{"compound": "SrCa₃Ti₃VN₈", "space_group": "P2₁/m, no. 11", "method": "r2SCAN", "largest atomic magnetic moment [Bohr magnetons]": 0.61, "magnetic polarization J [T]": 0.00, "magnitude of the spin polarization at the Fermi level [%]": 0.00, "energy by which FM order is favored over the best competing order [meV per magnetic atom]": -10}
{"compound": "Cu₄Fe₂O₅", "space_group": "I4̄2d, no. 122", "method": "r2SCAN+U", "largest atomic magnetic moment [Bohr magnetons]": 3.67, "magnetic polarization J [T]": 0.00, "energy by which FM order is favored over the best competing order [meV per magnetic atom]": -221}
{"compound": "NbCoPd₄", "space_group": "Amm2, no. 38", "method": "PBEsol", "largest atomic magnetic moment [Bohr magnetons]": 1.26, "magnetic polarization J [T]": 0.00, "magnitude of the spin polarization at the Fermi level [%]": 0.00, "energy by which FM order is favored over the best competing order [meV per magnetic atom]": -21}
{"compound": "LiAg₆Ni₄O₁₂", "space_group": "P2/m, no. 10", "method": "r2SCAN", "largest atomic magnetic moment [Bohr magnetons]": 0.10, "magnetic polarization J [T]": 0.04, "magnitude of the spin polarization at the Fermi level [%]": 83, "energy by which FM order is favored over the best competing order [meV per magnetic atom]": 5}
{"compound": "ZrRuO4", "space_group": "P-1", "method": "r2SCAN", "largest atomic magnetic moment [Bohr magnetons]": 1.06, "magnetic polarization J [T]": 0.01, "magnitude of the spin polarization at the Fermi level [%]": 14}
{"compound": "Ti6MnGe", "space_group": "P-4m2", "method": "r2SCAN", "remark": "the magnetic order is undecided", "largest atomic magnetic moment [Bohr magnetons]": 3.44, "magnetic polarization J [T]": 0.17, "magnitude of the spin polarization at the Fermi level [%]": 4, "energy by which FM order is favored over the best competing order [meV per magnetic atom]": 3}
{"compound": "Fe₃Zn₃C", "space_group": "Pbcm, no. 57", "method": "PBEsol", "largest atomic magnetic moment [Bohr magnetons]": 1.79, "magnetic polarization J [T]": 0.68, "magnitude of the spin polarization at the Fermi level [%]": 32, "energy by which FM order is favored over the best competing order [meV per magnetic atom]": 5}
{"compound": "LiCuMg₅NiO₈", "space_group": "Immm, no. 71", "method": "r2SCAN+U", "largest atomic magnetic moment [Bohr magnetons]": 1.70, "magnetic polarization J [T]": 0.00, "energy by which FM order is favored over the best competing order [meV per magnetic atom]": -14}
{"compound": "TaVSbTe₆", "space_group": "C2/c, no. 15", "method": "r2SCAN+rVV10", "largest atomic magnetic moment [Bohr magnetons]": 2.39, "magnetic polarization J [T]": 0.00, "magnitude of the spin polarization at the Fermi level [%]": 0.00, "energy by which FM order is favored over the best competing order [meV per magnetic atom]": -8}
{"compound": "Y₂MnBBi", "space_group": "Cmce, no. 64", "method": "r2SCAN+rVV10", "largest atomic magnetic moment [Bohr magnetons]": 3.68, "magnetic polarization J [T]": 0.19, "magnitude of the spin polarization at the Fermi level [%]": 18, "energy by which FM order is favored over the best competing order [meV per magnetic atom]": -112}
{"compound": "MnGeSb₂", "space_group": "I4̄2d, no. 122", "method": "r2SCAN+rVV10", "largest atomic magnetic moment [Bohr magnetons]": 4.20, "magnetic polarization J [T]": 0.00, "energy by which FM order is favored over the best competing order [meV per magnetic atom]": -81}
{"compound": "Cd₃IrO₆", "space_group": "R3, no. 146", "method": "r2SCAN", "remark": "the magnetic order is undecided", "largest atomic magnetic moment [Bohr magnetons]": 1.08, "magnetic polarization J [T]": 0.00}